With r2SCAN, we obtain for orthorhombic LaGe in Cmcm a plasma frequency of 2.95 eV, a rms Fermi velocity of 4.09 ×10⁵ m/s, a resistivity times mean free path of 24.0 ×10⁻¹⁶ Ω m², a lowest plasma frequency of 2.06 eV, a highest plasma frequency of 4.05 eV and a resistivity times mean free path along best axis of 13.0 ×10⁻¹⁶ Ω m².
With r2SCAN, we obtain for henmilite (Ca₂Cu[B(OH)₄]₂(OH)₄) an elastic constant (C45) of 2.8 GPa, an elastic constant (C46) of -2.8 GPa and an elastic constant (C56) of 2.5 GPa.